Within RPBE//rev-vdW-DF2, *CH3OH → *CH2OH + *H on Ru(0001) predosed with oxygen to 5.9 atoms nm⁻² (surface cell area 1.02 nm²) (remark: the barrier may be too high, as the path starts above the reactants' lowest state; any barrier to entering the layer is left out) is found to have an Ea,app (from the gas-phase reactant) of 0.91 eV.
the reaction Rh(hfac)(CO)2* → Rh(CO)2* + hfac* on Rh(211) precovered with 5.6 Al per nm² (1.78 nm² cell, hfac: hexafluoroacetylacetonate) was studied in optB88-vdW//rev-vdW-DF2 (remark: the same calculation in rev-vdW-DF2 missed its lab check on clean surfaces' barriers; DFT didn't follow the whole path), where its Ea,app (from the gas-phase reactant) equals -3.48 eV.
Within RPBE//rev-vdW-DF2, the reaction HCOOH* → HCO* + OH* on Mo(110) precovered with 2.3 (Cp) per nm² (1.75 nm² cell) (remark: any barrier to entering the layer is left out) is found to have an Ea,app (from the gas-phase reactant) of -0.17 eV.